Simulation summary

Compound & Case & Functional & Remark & Result \\
\hline
Si(100)-(2×1) surface with one OH and one H per dimer and all OH groups aligned on one side of the row & reaction O-[C3H9Si]* + MoCl5 → O-MoCl4* + [C3H9Si]Cl at a full inhibitor layer of (dimethylamino)trimethylsilane (bound by SiMe3(NMe2) + H* → SiC3H9* + C2H7N; 3.4 per nm²), 1.18 nm² cell, gas at 10 Pa & transition-state theory on rev-vdW-DF2//r2SCAN+rVV10 & not checked against measurements; an electron may have moved between the precursor and the surface; from a constrained structure, not a true saddle; the final products' energy is unknown; with estimated vibrations & log10 of the net rate per site in s⁻¹ at 250 °C, for this reaction in the absence of competing ones -38.8; log10 of the net rate per site in s⁻¹ at 400 °C, for this reaction in the absence of competing ones -30.2; log10 of the net rate per site in s⁻¹ at 550 °C, for this reaction in the absence of competing ones -24.7 \\
clean Pt(111) & reaction Ru(tmm)(CO)3 → C7H5O3Ru* + H* (by C-H scission; Ru(tmm)(CO)3 = tricarbonyl(trimethylenemethane)ruthenium) at a full inhibitor layer of pyridine (bound by pyridine → C5H4N* + ½ H2; 4.2 per nm²), 1.67 nm² cell, gas at 10 Pa & transition-state theory on optB88-vdW//r2SCAN+rVV10 & not checked against measurements; the inhibitors move aside, over an unknown barrier; with estimated vibrations & Arrhenius parameter Ea for the rate constant from the adsorbed state at 250 °C 1.96 eV; log10(k/s⁻¹) from the adsorbed state at 250 °C -7.1; lg(k_rev/s⁻¹), T = 250 °C 6.4; log10 of the reaction probability at 250 °C -19.7 \\
bare TiN(100) slab & reaction RuCpEt(CO)2 → Ru(C5H5)Et(CO)* + CO* (RuCpEt(CO)2 = dicarbonyl(cyclopentadienyl)(ethyl)ruthenium) at a full inhibitor layer of butanethiol (bound by BuSH → C4H9S* + ½ H2; 5.6 per nm²), less one molecule per cell,, 1.78 nm² cell & optB88-vdW//r2SCAN+rVV10 & not checked against measurements; a higher saddle may lie on the way; a spectator ligand has slipped on or left its metal; an unconfirmed saddle; its electronic state is in doubt; the inhibitors move aside, over an unknown barrier; the reference layer relaxed to a lower form & activation barrier relative to the adsorbed state 2.96 eV \\
bare cubic TaN(100), distorted & reaction [C2H3O2]* + HfCl4 → Cl* + [C2H3O2]HfCl3* at a full inhibitor layer of acetic acid (bound by AcOH → C2H3O2* + ½ H2; 5.2 per nm²), 1.54 nm² cell & r2SCAN+rVV10 & the ideal slab's distortion is peculiar to this cell & Hf–O distance between the reacting atoms in the transition state 2.95 Å; Cl–Ta distance between the reacting atoms in the transition state 4.52 Å; Hf–Cl distance between the reacting atoms in the transition state 2.28 Å; O–Ta distance between the reacting atoms in the transition state 2.65 Å \\
amorphous WO3 with 4.1 OH per nm² (a model of tungsten's native oxide), carrying the product of O-H* + Ru(cymene)(chd) → O-Ru(chd)(cymene·H)* & reaction Ru(chd)(cymene·H)* + H2 → Ru(cymene·H)(H2)* + chd, 1.46 nm² cell & HSE06-D3(BJ)//r2SCAN+rVV10 & not checked against measurements; a higher saddle may lie on the way; a lower path may exist; an unconfirmed saddle; one patch of a glass that a learned potential made & activation barrier relative to the adsorbed state 1.05 eV; ΔETS (vs. separated reactants) 0.97 eV \\
bare Cu(111) & reaction [C6H6N]* + SiH3(NSi2H6) → NSi2H6* + [C6H6N]SiH3 at a full inhibitor layer of aniline (bound by aniline → C6H6N* + ½ H2; 5.4 per nm²), 1.48 nm² cell, gas at 10 Pa & transition-state theory on rev-vdW-DF2//r2SCAN+rVV10 & not checked against measurements; a surface atom is drawn up, over an unknown barrier; an inhibitor lifts off the surface, over an unknown barrier; from a constrained structure, not a true saddle; with estimated vibrations & Arrhenius parameter Ea for the rate constant from the adsorbed state at 250 °C 2.35 eV; log10(k/s⁻¹) from the adsorbed state at 250 °C -12.7; log10 of the reaction probability at 250 °C -26.6 \\
amorphous SiO2 with 4.1 OH/nm² & reaction C10H23Si* + H2 → C10H24Si + H* at a full inhibitor layer of (dimethylamino)dimethyl(octyl)silane (bound by SiMe2(nOct)(NMe2) + H* → SiC10H23* + C2H7N; 2.8 per nm²), 1.45 nm² cell, gas at 10 Pa & transition-state theory on optB88-vdW//r2SCAN+rVV10 & r2SCAN+rVV10 missed its lab check on layers' densities and losses; one patch of a glass that a learned potential made; the reference surface relaxed to a lower form; the slab has a lower form & Arrhenius activation energy for product desorption into the gas phase at 250 °C 1.46 eV; base-10 logarithm of the product desorption rate constant in s⁻¹ at 250 °C 5.3 \\
clean Ru(0001) & reaction Ru(acac)3 → C15H20O6Ru* + H* (by C-H scission; Ru(acac)3 = tris(acetylacetonato)ruthenium) at a full inhibitor layer of butanethiol (bound by BuSH → C4H9S* + ½ H2; 5.7 per nm²), 1.57 nm² cell, gas at 10 Pa & transition-state theory on optB88-vdW//r2SCAN+rVV10 & not checked against measurements; a surface atom is drawn up, over an unknown barrier; from a constrained structure, not a true saddle; with estimated vibrations & Arrhenius parameter Ea for the rate constant from the adsorbed state at 250 °C 3.71 eV; log10(k/s⁻¹) from the adsorbed state at 250 °C -26.8; log10 of the reaction probability at 250 °C -37.5 \\
a-Ta2O5:OH (4.7 per nm²) with Ru(chd)(CO)2* from the Ru(chd)(CO)3 → Ru(chd)(CO)2* + CO step & reaction Ru(chd)(CO)2* + H2 → RuH(CO)2(chd·H)* (and then RuC8H10O2 leaves to the gas), 1.27 nm² cell, gas at 10 Pa & transition-state theory on ωB97M-V//r2SCAN+rVV10 & not checked against measurements; a higher saddle may lie on the way; a lower path may exist; one patch of a glass that a learned potential made; the precursor's own reaction is doubtful; the saddle may be that of another motion; the slab has a lower form & log10(k/s⁻¹) from the adsorbed state at 250 °C 3.4 \\
amorphous HfO2 with 6.7 OH per nm², carrying the product of Ru(dmbd)(CO)3 → Ru(dmbd)(CO)2* + CO & reaction Ru(dmbd)(CO)2* + H2 → Ru(dmbd)(CO)(H2)* + CO, 1.19 nm² cell & HSE06-D3(BJ)//r2SCAN+rVV10 & not checked against measurements; one patch of a glass that a learned potential made; the precursor's own reaction is doubtful & reaction energy from the separated reactants to the adsorbed products 0.88 eV; energy required to desorb the gaseous product 0.32 eV \\
wz-CoO(0001) with 5.7 bridging OH nm⁻², as a model of the native oxide on cobalt & tricarbonyl(trimethylenemethane)ruthenium adsorbed on a full inhibitor layer of (dimethylamino)trimethylsilane (bound by SiMe3(NMe2) + H* → SiC3H9* + C2H7N; 2.8 per nm²), less one molecule per cell,, 1.40 nm² cell & r2SCAN+rVV10 & - & shortest distance from the molecule's O to the surface's H 2.11 Å; vertical position of the precursor's Ru atom relative to the topmost non-hydrogen atom of the unperturbed layer, positive above 1.0 Å; net Bader charge of the adsorbed molecule -0.04 e \\
Si0.5Ge0.5(100)-(2×1) slab with one H adsorbed on each atom of the surface dimers & reaction Ru(dmbd)(CO)3 → Ru(dmbd)(CO)2* + CO (Ru(dmbd)(CO)3 = tricarbonyl(2,3-dimethylbutadiene)ruthenium), 1.22 nm² cell & optB88-vdW//r2SCAN+rVV10 & r2SCAN+rVV10 missed its lab check on barriers; one random arrangement of the alloy & activation barrier relative to the adsorbed state 1.51 eV; ΔETS (vs. separated reactants) 0.79 eV \\